Computed values

Calculations on L21 Mn2TiSi with r2SCAN yield a heat of formation of -0.4 eV/atom.
Calculations on monoclinic CsAlTe2 in C2/c with HSE06 yield a calculated minimum vertical gap between the valence and conduction bands of 2.87 eV.
Calculations on cubic InAl2S4 in Fd-3m with r2SCAN yield a magnetic moment per atom of 0.0 μ_B/atom.
With the Boltzmann equation for a metal (r²SCAN, scaled by Ziman's formula, with PBEsol's spin-orbit correction), we obtain for hexagonal Sc3As2Te in P63/mmc (spin-orbit: if heavy) a r2SCAN Ziman electron-phonon resistivity at 77 K, SOC-corrected where applicable of 2.35 μΩ·cm.
Calculations on rhombohedral MgHfO2 in R3m with r2SCAN yield a density of 9.15 g cm⁻³, a formation energy with respect to competing phases of 255 meV per atom and a crystal binding energy relative to isolated atoms of 6.10 eV/atom.
With G₀W₀@r²SCAN, we obtain for orthorhombic Li2GaGeO3N in Pmn21 an onset energy of fast electron-initiated impact ionization (G0W0) of 11.7 eV, a calculated G₀W₀ bandgap E_g entering the impact ionisation rates of 4.24 eV, an onset energy of fast impact ionization for holes (G0W0) of 13.0 eV and a G0W0 electron lifetime at 15 eV above the CBM of 3.13 fs.
Calculations on rhombohedral Sr3HgHf2Zr2O12 in R-3 with r2SCAN yield an electronic dielectric permittivity ε_el (r2SCAN meta-GGA) of 4.63.
Calculations on the (11-20) surface of rhombohedral InSi8P in R3m with r2SCAN yield a surface energy σ of 1.4 J/m2.
Calculations on orthorhombic ScOs2C in Immm with rev-vdW-DF2 yield a heat of formation of 0.1 eV/atom.
Calculations on the (101) surface of FeNi2 in I4/mmm with r2SCAN yield a surface energy σ of 2.5 J/m2.
With r²SCAN+rVV10, we obtain for the (112) surface of NaLiCa4Sb2O2 in P-4m2 a surface energy σ of 0.8 J/m2.
With r²SCAN+U, we obtain for monoclinic CsNiO2 in C2/m (remark: the magnetic order is undecided) a maximum local moment m_max of 0.82 Bohr magnetons, a saturation magnetisation μ_0M_s of 0.13 T and an energetic preference for ferromagnetism over the lowest-lying alternative ordering of 0.0 meV per magnetic atom.